DFT results

formula  space group  system  functional  remark  isotropic HFCC of ²⁹Si [MHz]  anisotropic HF interaction constant b for ²⁹Si (defined by A∥ = a + 2b) [MHz]
Si (elemental silicon)  -  nearest-neighbor Pt(Si)–Sn(Si) pair, charge +1, spin 1/2, about Cs symmetry, nucleus: Si with 4 Si at 2.35 to 2.36 Å, 3.77 Å from the atom with the most spin  hybrid DFT (HSE06)  the isotropic part lacks core polarization  -10.3  -2.84
4H-carborundum  #186  Re(Si) center, 4H polytype, charge 0, spin 1/2, on the hexagonal site of Si, about Cs symmetry, nucleus: Si with 4 C at 1.88 to 1.90 Å, 3.1 Å from the atom with the most spin, mean of 2 alike  hybrid DFT (HSE06)  a mean over unlike nuclei or directions; the isotropic part lacks core polarization  -44.4  -3.74